| formula | space group | functional | mean hole mass [mₑ] |
|---|---|---|---|
| Cu<sub>3</sub>GaAl<sub>10</sub>O<sub>18</sub> | P1 | r2SCAN, averaged at 300 K, over all directions | 3.46 |
| NaDyO2 | I41/amd | r2SCAN+rVV10, without spin-orbit coupling, averaged at 300 K, over all directions | 0.99 |
| Ag<sub>16</sub>Hg<sub>7</sub>PdGe<sub>8</sub>S<sub>32</sub> | P1 | r2SCAN, without spin-orbit coupling, averaged at 300 K, over all directions | 4.75 |
| Sn<sub>3</sub>(SO<sub>4</sub>)<sub>2</sub>(SeO<sub>4</sub>)<sub>4</sub> | P-1 | r2SCAN+rVV10, averaged at 300 K | 11.24 |